Computed values

In-Zn-O in the amorphous phase (In:Zn at. ratio 1:3), H atom (neighbours Zn at 1.63 Å (which has 3 O), Zn at 1.86 Å (3 O), In at 2.30 Å (5 O); nearest O at 2.76 and 2.89 Å; H at 1.98 Å) at an O vacancy holding two H (charge +1; as two H on metals; the missing O was bonded to 1 In and 3 Zn; nearest metals Zn at 1.9 Å, Zn at 2.1 Å, Zn at 2.2 Å, In at 2.4 Å and Zn at 3.0 Å) by LAK on r²SCAN geometries (remark: a learned potential made the glass; the structure isn't a minimum in HSE06; this form is never the stable one in HSE06) → isotropic ¹H hyperfine coupling 194 MHz, principal ¹H hyperfine value (smallest in size) 192 MHz, principal ¹H hyperfine value (middle in size) 193 MHz, principal ¹H hyperfine value (largest in size) 196 MHz
a single Cu adatom on Ru(0001) with Ge in a quarter of its top layer by DFT-PBEsol (remark: the added element's arrangement is assumed) → distance to the nearest Ge atom (at the easiest hop's saddle) 2.36 Å, height above the clean surface's outermost atom (at the easiest hop's saddle) 1.68 Å, Bader charge (at the easiest hop's saddle) 0.04 e, magnitude of its Hirshfeld spin moment (at the easiest hop's saddle) 0.00 μB
monoclinic HfO2 (space group P21/c), F interstitial paired with a C atom occupying an O lattice site, charge 0, spin 1/2, on the O site with 3 Hf at a mean 2.08 Å, about C1 symmetry, nucleus: O with 4 Hf at 2.10 to 2.26 Å, 2.72 Å from the atom with the most spin by DD-PBE0 on HSE06 geometries (remark: a lower, rearranged state exists) → isotropic ¹⁷O hyperfine coupling a -16.4 MHz, axial ¹⁷O hyperfine coupling b (A∥ = a + 2b) -3.47 MHz, quadrupole coupling eQVzz/h of ¹⁷O -1.11 MHz, net spin on the atom (in its Voronoi cell) 0.026 electrons
clean Ge(001)-2×1, band of the antisymmetric Si-H stretch of SiH3 bonded to Si (one mode per cell) at the reacting site after the step Si2H6(g) → Si2H5* + H* (at neighbouring atoms of two dimers in one row (bare Ge and bare Ge)), 2.6 nm² cell by DFT-PBEsol (remark: not checked against measurements; the product may have lower forms) → infrared intensity (per cell, field normal to the surface) 42 km/mol
HfMoSi (space group Pnma), r2SCAN-relaxed structure, b < a < c by PBEsol + Boltzmann transport with a constant mean free path (remark: the same calculation in r2SCAN missed its lab check) → apparent carrier density from the size of the mean Hall coefficient at 295 K 2.31 ×10²² cm⁻³, Hall mobility at 295 K per nm of mean free path 1.32 cm²/(V s)
NH2/H-terminated Si(100)-(2×1) (one of each per dimer, all NH2 on the same side of the dimer row), reaction aniline → NHPh* + H* (by N-H scission, opening one of the surface's Si-Si bonds), in-plane cell area 1.18 nm² by ωB97M-V//r²SCAN+rVV10 (remark: not checked against measurements) → reaction energy (from the separated reactants to the adsorbed products) -0.88 eV
Se on Sn's site in free-standing monolayer 1T-SnSe2 by rev-vdW-DF2 (remark: an unsure charge correction; such values missed their lab check) → transition level above valence band (+2/0) -0.44 eV, transition level below conduction band (+2/0) 1.15 eV, transition level relative to the vacuum level (+2/0) -6.61 eV
cubic Y2O3, H interstitial paired with an Al atom occupying an Y lattice site, lowest-energy configuration for each charge state by DFT (r2SCAN) (remark: not checked against measurements) → relaxation volume (charge +1, Fermi level at the valence band top) -7.8 Å³, relaxation volume (charge +1, Fermi level at the conduction band bottom) -3.5 Å³, slope of the formation energy with tensile biaxial strain in the (001) plane (charge +1, Fermi level at the valence band top, minimum over orientations) 48 meV/%, slope of the formation energy with tensile biaxial strain in the (001) plane (charge +1, Fermi level at the valence band top, maximum over orientations) 98 meV/%, slope of the formation energy with tensile strain under uniaxial stress along [110] (charge +1, Fermi level at the valence band top, minimum over orientations) -25 meV/%, slope of the formation energy with tensile strain under uniaxial stress along [110] (charge +1, Fermi level at the valence band top, maximum over orientations) 71 meV/%
a-Si:H supercell of composition H12Si108 (hydrogen atomic fraction 10%), reaction Si-H + HF → Si-F + H2 of one molecule with one Si-H bond, at one 1.49 Å bond picked for a low transition state, with the attacked Si bonded to H at 1.49, H at 1.49, Si at 2.30 and Si at 2.30 Å, and the leaving H to Si at 1.49 Å, the 1st of 2 such by r²SCAN on r²SCAN+rVV10 geometries (remark: barely checked against measurements; a learned potential made the glass; other bonds change too; some cells of the glass have a lower form; probably about 0.2 eV too low, to judge by coupled cluster on molecules; the highest of 2 saddles) → transition-state energy (relative to the free gas and the empty glass) 1.05 eV
gas-phase reaction GeH3Br → GeH2Br + H by ωB97M-V//PBE0-D3(BJ) → bond dissociation enthalpy at 298 K 340.7 kJ/mol, Gibbs energy of reaction at 298 K and 1 bar 303 kJ/mol, Gibbs energy of reaction at 500 K and 1 bar 277 kJ/mol, Gibbs energy of reaction at 700 K and 1 bar 250 kJ/mol
In-Ga-O in the amorphous phase (In:Ga at. ratio 1:1), O atom (bonded to 3 In and 1 Ga; 3.00 Å from the defect) at an O vacancy holding two H (charge +2; as one H on metal and a hydroxyl; the missing O was bonded to 1 In and 2 Ga; nearest metals In at 2.0 Å, Ga at 2.2 Å, Ga at 2.2 Å, Ga at 3.2 Å and In at 3.3 Å) by HSE06 on r²SCAN geometries (remark: such values missed their lab check; a learned potential made the glass; the structure isn't a minimum in HSE06) → quadrupole coupling C_Q of ¹⁷O 3.19 MHz
Ga-Zn-O in the amorphous phase (Ga:Zn at. ratio 1:2), Zn atom (neighbours O at 1.89, 1.96 and 2.03 Å; nearest metal Zn at 2.86 Å; 1.92 Å from the defect) at an O vacancy (charge +1; the missing O was bonded to 1 Ga and 3 Zn; nearest metals Zn at 1.6 Å, Zn at 1.9 Å, Zn at 2.2 Å, Ga at 3.2 Å and Zn at 3.2 Å) by LAK on r²SCAN geometries (remark: not checked against measurements; a learned potential made the glass; the isotropic part lacks core polarization; this form is never the stable one in HSE06) → isotropic ⁶⁷Zn hyperfine coupling 140 MHz, principal ⁶⁷Zn hyperfine value (smallest in size) 129 MHz, principal ⁶⁷Zn hyperfine value (middle in size) 133 MHz, principal ⁶⁷Zn hyperfine value (largest in size) 157 MHz
gas-phase dissociative ionization e⁻ + ZnCl(NMe2) → ZnCl + NMe2⁺ + 2 e⁻ by ωB97M-V//ωB97X-D3(BJ) (remark: not checked against measurements; unsure, as CCSD(T) disagrees; a ground state's spin is unsure; the ion is taken intact, though it has a lower isomer) → thermochemical threshold energy at 0 K 11.64 eV
Pt(111) (clean surface), HfCl4 adsorbed on a full inhibitor layer of (dimethylamino)trimethylsilane (bound by SiMe3(NMe2) → SiC5H14N* + ½ H2; 1.8 per nm²), less one molecule per cell,, 1.67 nm² slab cell, gas phase at 10 Pa by transition-state theory on optB88-vdW//r²SCAN+rVV10 (remark: not checked against measurements; with estimated vibrations) → log10 of the equilibrium fractional coverage by the intact molecule, ignoring reactions (250 °C) 0.0
amorphous In-Ga-Zn-O (In:Ga:Zn = 4:1:1), O atom (bonded to 3 In and 1 Zn at 2.10 to 2.25 Å), sample 4, generated by quenching, no defect introduced by LAK on r²SCAN geometries (remark: such values missed their lab check; a learned potential made the glass) → quadrupole coupling C_Q of ¹⁷O 2.37 MHz
TaSi2 (space group P6222), Ni diffusion by exchange with a vacancy, at a Si lattice site with a paired Si vacancy, rich limits bounded by the pure elements or by spontaneously forming vacancies, no competing compounds included by optB86b-vdW on r²SCAN geometries (remark: the same calculation in r2SCAN missed its lab check; diffusion in real samples may be far faster) → activation energy of diffusion with equilibrium vacancies (Ta-rich) 2.47 eV, activation energy of diffusion with equilibrium vacancies (Si-rich) 3.15 eV
CCHCHCHC(ad) → CCHCHCC(ad) + H(ad) on Al/Ni-terminated NiAl(110) precovered with 8.5 × 10¹⁴ O atoms/cm², slab cell with a surface area of 0.94 nm² by harmonic transition-state theory on optB88-vdW//rev-vdW-DF2 (remark: the same calculation in rev-vdW-DF2 missed its lab check on clean surfaces' barriers; the layer rearranges into a higher form than its reference, and a lower one may exist; the surface itself rearranges) → log10 of the forward rate constant in s⁻¹ (200 °C) -10.8, log10 of the forward rate constant in s⁻¹ (300 °C) -6.6, log10 of the forward rate constant in s⁻¹ (400 °C) -3.6, log10 of the backward rate constant in s⁻¹ (300 °C, per site at unit coverages) 4.5
cubic SiC (3C, F-43m) with 6.25% of the silicon atoms replaced by indium (3.0×10²¹ cm⁻³), neutral dopants in a periodic supercell, undoped r2SCAN lattice parameters, without SOC by LAK on r²SCAN geometries (remark: not checked against measurements; its carriers are neither clearly free nor bound) → shift of the conduction band edge on doping (aligned at the host's cores) 0.181 eV, spectral weight kept by the conduction band edge 93 %, share of the conduction band edge on In 6.4 %
the aqueous conversion of [Ni(NO3)3(H2O)3]⁻ (octahedral, triplet, ligand bound by 3 O) to [Ni(NO3)3(H2O)2]⁻ (octahedral, triplet, ligand bound by 4 O), balanced by liquid water; ligand, in any protonation state: nitrate by r²SCAN-D4/SMD//B3LYP-D4 with no outer waters (remark: not checked against measurements) → standard Gibbs energy change at 25 °C 3.9 kJ/mol
gaseous GeH3(OMe), name: methoxygermane by B2GP-PLYP-D3(BJ)//ωB97X-D3(BJ) (remark: not checked against measurements; the ion is at best metastable) → adiabatic electron affinity -0.76 eV, anion vertical detachment energy 1.05 eV
bare W(110), reaction Ru(tmm)(CO)3 → C7H5O3Ru* + H* (by C-H scission; Ru(tmm)(CO)3 = tricarbonyl(trimethylenemethane)ruthenium) at a full inhibitor layer of butanal (bound by butanal → C4H7O* + ½ H2; 4.0 per nm²), less one molecule per cell,, 1.48 nm² cell, gas at 10 Pa by transition-state theory on rev-vdW-DF2//r²SCAN+rVV10 (remark: not checked against measurements; from a constrained structure, not a true saddle; no path to this product was searched; the inhibitors move aside, over an unknown barrier; the top may be a constrained point on the way into the layer; with estimated vibrations) → log10 of the net rate per site in s⁻¹, ignoring competing reactions (150 °C) -8.3, log10 of the net rate per site in s⁻¹, ignoring competing reactions (250 °C) -7.5, log10 of the net rate per site in s⁻¹, ignoring competing reactions (350 °C) -6.9
zero-bias junction of FE Hf0.5Zr0.5O2(001) (Pca2_1) with Ti-terminated TiN(111) on both sides, film: 8 cation layers of ordered alloy, electrodes: rock-salt TiN strained to film, model: abrupt and single-domain, P reference: cubic fluorite, top interface: 1/2 O added per outermost cation, P direction: away from top by TASK on r²SCAN+rVV10 geometries (remark: not checked against measurements; the film became distorted at an interface) → out-of-plane electric field in the film (negative if it opposes the polarization) -1.0 MV/cm
CH3-terminated amorphous SiO2 (4.1 Si-CH3 nm⁻²), C atom (in a molecule with no bond to the surface; bonded to H, C and N; 1.4 Å below the adsorbate-free surface's top heavy atom) of intact adsorbed imidazole, adsorbed at a surface density of 0.69 × 10¹⁴ per cm² by r²SCAN+rVV10 (remark: one small patch, and a learned potential made the glass) → bond length C-H 1.08 Å, bond length C-C 1.37 Å, bond length C-N 1.37 Å
Ruddlesden-Popper Sr3Ti2O7 with 1 La for Sr and 1 Na for Sr in 2 formula units, lowest arrangement found, stress-free, space group P1 by r²SCAN+rVV10 (remark: not checked against measurements) → mean bond length of Sr 2.667 Å, shortest bond of Sr 2.442 Å, effective coordination number of Sr 9.1, largest displacement of Sr from its ideal site 0.08 Å, mean bond length of La 2.676 Å, shortest bond of La 2.543 Å
gaseous CuF(NH2)⁺, cation of: amidofluorocopper by ωB97M-V//ωB97X-D3(BJ) (remark: a ground state's spin is unsure) → ground-state spin multiplicity 3
atomic H on B-precovered Mo(110) (24.0 B/nm²), slab cell with a surface area of 1.75 nm² by rev-vdW-DF2 (remark: the search may have missed a lower arrangement of the layer) → net Bader charge on the adsorbate -0.54 e, work function change on adsorption 0.11 eV, highest harmonic wavenumber of the adsorbate 2458 cm-1
wurtzite-phase ZnO (10-10) surface without adsorbates, etch step CHF3(g) → CHF2 (on 1 O) + F (on 2 Zn) (CHF3 breaking its C-F bond), A_cell = 1.34 nm² by r²SCAN+rVV10 (remark: not checked against measurements) → adsorption energy before reaction (negative if bound) -0.62 eV, reaction energy (from the separated reactants to the product) -1.16 eV
amorphous In-Ga-Zn-O (In:Ga:Zn = 4:2:3), O atom (bonded to 2 In and 1 Ga; 3.87 Å from the defect) at an O vacancy holding one H (charge +1; as H on metal; the missing O was bonded to 1 In, 1 Ga and 2 Zn; nearest metals Ga at 1.7 Å, Zn at 2.1 Å, In at 2.5 Å, Zn at 2.8 Å and Zn at 3.5 Å) by DFT (r2SCAN) (remark: such values missed their lab check; a learned potential made the glass) → quadrupole coupling C_Q of ¹⁷O -4.30 MHz, field-gradient asymmetry η 0.87
hydrogenated amorphous silicon carbonitride (SiCN:H) with 21% H (modelled as Si46N32C26H28), reaction Si-N + NH3 → Si-NH2 + H-N of one molecule with one Si-N bond, lowest found in a search over such bonds by r²SCAN on r²SCAN+rVV10 geometries (remark: barely checked against measurements; the glass is a bond-switching model; this glass's gap and easiest reactions may be those of defects; probably about 0.2 eV too low, to judge by coupled cluster on molecules; the molecule may have easier ways to react) → transition-state energy (relative to the free gas and the empty glass) 0.21 eV
the aqueous half-reaction [VO2Cl(OH)]⁻ + H2O + H⁺ + e⁻ ⇌ [VOCl(OH)2(H2O)]⁻ by PBE0-D3(BJ)/SMD//B3LYP-D4 with no outer waters (remark: the same calculation in ωB97M-V/SMD missed its lab check; the method's mean absolute error on like measurements is 0.38 V) → standard reduction potential vs SHE 0.38 V
clean α-Al2O3(0001), C atom (in C4H10AlO; bonded to 3 H and Al, and to Al of the surface) of reacted AlMe2(OiPr) (split into C4H10AlO (on Al and O) and CH3 (on Al)), adsorbed at a surface density of 0.73 × 10¹⁴ per cm² by r²SCAN+rVV10 (remark: other products may be lower) → shortest bond length C-H 1.09 Å, longest bond length C-H 1.12 Å, bond length C-Al 2.11 Å, bond length C-Al (to the surface) 2.25 Å, height above the adsorbate-free surface's top heavy atom 2.3 Å
beta-Si3N4 (space group P63/m), Al on Si's site next to C on Si's site, charge 0, spin 1/2, about C1 symmetry, nucleus: N with 3 Si at 1.74 to 1.75 Å, 2.82 Å from the atom with the most spin by hybrid DFT (HSE06) → isotropic ¹⁴N hyperfine coupling a 5.03 MHz, axial ¹⁴N hyperfine coupling b (A∥ = a + 2b) 3.06 MHz, quadrupole coupling eQVzz/h of ¹⁴N -2.01 MHz, field-gradient asymmetry η 0.19, net spin on the atom (in its Voronoi cell) 0.052 electrons, net s spin on the atom (in its PAW sphere) 0.002 electrons